compound & symmetry & case & method & result \\
\hline
Ba₂VNbO₆ & P4/mmm & - & DFT (PBEsol) & density of states within about 0.2 eV of the Fermi energy 0.289 states/eV per atom; spin polarization near the Fermi level 38.93 %; G_H 107.8 GPa; E_VRH 264.3 GPa; C11 308.1 GPa; C12 94.08 GPa \\
InGa₂AlP₄ & Cm & under biaxial strain of +2% in the (010) plane, other dimensions fixed & HSE06@PBE & theoretical minimum direct energy gap 1.828 eV \\